crystal	space group	system	functional	remark	result
clean TiN (100) facet	-	reaction [C5H4N]* + Ru(PhEt)(Et-chd) → [C5H4N]Ru(PhEt)* + Et-chd (Ru(PhEt)(Et-chd) = (1-ethyl-1,4-cyclohexadiene)(ethylbenzene)ruthenium) at a full inhibitor layer of pyridine (bound by pyridine → C5H4N* + ½ H2; 4.5 per nm²), 1.78 nm² cell, gas at 10 Pa	transition-state theory on rev-vdW-DF2//r²SCAN+rVV10	not checked against measurements; from a constrained structure, not a true saddle; its electronic state is in doubt; with estimated vibrations	Arrhenius activation energy of the reaction from the adsorbed state (250 °C) 6.20 eV; log10 of the rate constant of the reaction from the adsorbed state in s⁻¹ (250 °C) -45.9
WF<sub>6</sub> adsorbate on a hydroxylated α-Al<sub>2</sub>O<sub>3</sub>(0001) surface with a bridging OH coverage of 15.3 per nm²	-	coverage 0.73 per nm², intact	rev-vdW-DF2//r²SCAN+rVV10	not checked against measurements; a bond of the surface opens	adsorption energy (negative if bound) -0.64 eV
α-quartz SiO<sub>2</sub>	-	complex formed by N substituting for O and Ge substituting for Si, charge +1, spin 1, about C1 symmetry	r²SCAN on HSE06 geometries	-	net spin on all the Ge atoms -0.01 electrons; net spin on all the N atoms 1.75 electrons; net spin on all the O atoms 0.27 electrons; net spin on all the Si atoms -0.01 electrons
a-InGaZnO<sub>4</sub> cooled at a rate of 3 × 10¹² K/s	-	Ga atom (with a share of the trapped electrons; neighbours O at 1.84, 1.93 and 2.00 Å; nearest metal Zn at 2.55 Å; 1.54 Å from the defect) at an O vacancy (charge 0; the missing O was bonded to 2 Ga and 2 Zn; nearest metals Ga at 1.5 Å, Zn at 1.8 Å, Zn at 1.9 Å, Ga at 2.4 Å and Zn at 3.5 Å)	LAK on r²SCAN geometries	such values missed their lab check; a learned potential made the glass	quadrupole coupling C_Q of ⁷¹Ga -18.8 MHz; field-gradient asymmetry η 0.79
the reaction MoO(OH)I2* + H* → MoOI2* + H2O* on Mo(111)	-	-	r²SCAN+rVV10//rev-vdW-DF2	the same calculation in rev-vdW-DF2 missed its lab check; the barrier may be far too high, as the path may not begin at the reactant's lowest pose; probably too high; only an estimate, as no saddle converged	activation barrier from the separately adsorbed reactants 2.67 eV
an N vacancy near the interface of Al2O3 on GaN(0001)	-	0.9 Å into the GaN from interface 2, the N face, (000-1), of GaN against Al2O3, at a site bonded to 1 Al + 3 Ga	r2SCAN	one site in one model; a metastable level in HSE06; the same calculation in HSE06 missed its lab check	transition level above valence band of GaN (+2/+1) 0.19 eV
amorphous indium gallium zinc oxide (In:Ga:Zn = 2:1:2 in atomic ratio) with interstitial oxygen	-	at a site where it rests at charge 0 as a peroxide ion, with O bonded to Zn at 1.99 Å, Zn at 2.05 Å, and O bonded to Ga at 2.10 Å, In at 2.24 Å, Zn at 2.25 Å, Fermi level at the conduction band minimum, against ½O2	r2SCAN	a learned potential made the glass; not checked against measurements, and a related check on crystals missed; a single hole may be bound too weakly; one site in one model	formation energy (charge -1) 0.14 eV
layered hexagonal phase of AlN with a lutetium cation fraction of 16.7%, constrained to stay flat	-	clamped to the wurtzite phase's (0001) plane at -1% biaxial strain, one quasi-random Al40Lu8N48 cell	r²SCAN+rVV10	not checked against measurements	energy relative to the wurtzite film 456.0 meV per formula unit
splitting of a free Ir(O)H molecule into neutral IrO and H fragments	-	-	r²SCAN-D4//ωB97X-D3(BJ)	not checked against measurements; a ground state's spin is unsure	bond dissociation energy at 0 K 3.33 eV
β-Si<sub>3</sub>N<sub>4</sub>(0001) surface with 6.0 NH<sub>2</sub>/nm² and 6.0 NH/nm²	-	reaction N-Hf(C5H5)(NMe2)2* + NH3 → N-Hf(C5H5)(NH2)(NMe2)* + HNMe2 (co-reactant's ligand exchange; following N-H* + HfCp(NMe2)3 → N-Hf(C5H5)(NMe2)2* + HNMe2; the grafted Hf is bonded to one NH of the surface), 1.50 nm² cell	HSE06-D3(BJ)//r²SCAN+rVV10	r2SCAN+rVV10 missed its lab check on barriers	activation barrier (from the adsorbed state) 0.81 eV; transition-state energy (relative to the separated reactants) 0.47 eV; reverse barrier (from the adsorbed products) 0.35 eV; overall barrier (largest rise from any state to a later one, desorption included) 0.81 eV
gas-phase reaction Al(NEtMe)3 → AlH(NEtMe)2 + MeN=CHMe	-	-	PBE0-D3(BJ)	not checked against measurements; the saddle lies below the separated products	activation enthalpy at 298 K (one step) 146.5 kJ/mol; activation entropy at 298 K and 1 bar (one step) -8 J/(mol K)
the reaction CH3CH2CH3* → CH3CH2CH2* + H* on Si-terminated MnP-type RhSi(011) (axes b < a < c)	-	-	rev-vdW-DF2	this method missed its lab check	activation barrier from the adsorbed reactant 1.15 eV; energy of the transition state relative to the gas-phase reactant 0.79 eV
the gas-phase reaction Al(N(CH3)2)2F → Al(N(CH3)2)(CH3N)F + CH3	-	-	a collision-limit estimate on CCSD(T)//PBE0-D3(BJ) with Lindemann falloff	not checked against measurements	log10 of an upper bound on the rate constant in s⁻¹ (300 °C, in 100 Pa of N2) -13.4
gas-phase ion-pair formation e⁻ + SiEtF3 → SiEtF2⁺ + F⁻ + e⁻	-	-	CCSD(T)//ωB97X-D3(BJ)	not checked against measurements	thermochemical threshold energy at 0 K 11.25 eV
cubic Y<sub>2</sub>O<sub>3</sub>	Ia-3, cubic	complex formed by F substituting for O and F substituting for O, in its lowest form at each charge	r2SCAN	not checked against measurements	relaxation volume (charge 0) 5.2 Å³; slope of the formation energy with tensile biaxial strain in the (001) plane (charge 0, minimum over orientations) -63 meV/%; slope of the formation energy with tensile biaxial strain in the (001) plane (charge 0, maximum over orientations) -35 meV/%; slope of the formation energy with tensile strain under uniaxial stress along [110] (charge 0, minimum over orientations) -32 meV/%; slope of the formation energy with tensile strain under uniaxial stress along [110] (charge 0, maximum over orientations) -9 meV/%
polar orthorhombic (Pca21) HfO2 with Ba on 3.12% of the cation sites and compensating vacancies on 1.56% of the O sites	-	(111) film at +2% biaxial strain, one quasi-random Hf31BaO63 cell	r2SCAN	not checked against measurements	mean static permittivity (at fixed strain) 24.8; static permittivity normal to the film (at fixed strain) 22.7; mean optical permittivity 4.66; static permittivity along the long axis a (at fixed strain) 21.1; static permittivity along b (at fixed strain) 26.4; static permittivity along the polar axis c (at fixed strain) 27.0
amorphous HfO2 with 6.7 OH per nm²	-	reaction Hf(NMe2)4 → HfC8H24N4(H)* (in which the surface's O-H bond parts, with what it took from the surface in brackets; Hf(NMe2)4 = tetrakis(dimethylamido)hafnium) at a full inhibitor layer of ethanol (bound by EtOH + OH* → C2H5O* + H2O; 5.9 per nm²), 1.19 nm² cell	r²SCAN+rVV10	not checked against measurements; a product has no bond to the surface, and might desorb; one patch of a glass that a learned potential made	reaction energy (from the separated reactants to the adsorbed products) 0.84 eV
zinc-blende BP	F-43m	Ta on B's site, neutral, 2 unpaired electrons	PBEsol (partly with r²SCAN force constants) + T-matrix	not checked against measurements; leaves out scattering by the defect's spin or reorientation; from a small supercell, whose images affect the defect strongly	resonant phonon-scattering frequency 2.3 THz
SiBr3 adsorbed on Si-terminated ZrSi2(021) (axes c < a < b)	-	-	optB88-vdW//rev-vdW-DF2	the same calculation in rev-vdW-DF2 missed its lab check	formation energy (against HBr(g), SiH4(g) and H2(g)) -3.69 eV
Ir	Fm-3m, cubic	substitutional Ru	r2SCAN	not checked against measurements	solution energy (against bulk Ru) -0.19 eV
Σ25 (430)[001] symmetric tilt grain boundary in diamond-cubic Si	-	-	r2SCAN	not checked against measurements	work of cleaving the perfect crystal on the boundary's planes 3.39 J/m²
P-4m2 phase of Si<sub>3</sub>Ge with indium substituted for 6.25% of its germanium atoms (7.5×10²⁰ dopants per cm³)	-	ordered alloy, periodic array of neutral dopants, at the undoped r2SCAN lattice, no spin-orbit coupling	TASK on r²SCAN geometries	not checked against measurements	number of free holes per dopant 1
Pd monomer at a close-packed step on W(110)	-	-	PBEsol	the same calculation in r2SCAN+rVV10 missed its lab check on barriers	hopping barrier on the upper terrace 0.514 eV; hopping barrier along the step's foot 0.351 eV; barrier for descending the step by a hop, from its upper edge 0.781 eV; Ehrlich-Schwoebel barrier by a hop (descent saddle less terrace saddle) 0.409 eV
t-ZrO<sub>2</sub> (P42/nmc)	-	clamped to the polar phase's (001) plane at +2% biaxial strain, in its own lowest orientation	r²SCAN+rVV10	the tetragonal cell is distorted, and is tetragonal only on average	mean Born effective charge of Zr 5.21 e; mean Born effective charge of O -2.61 e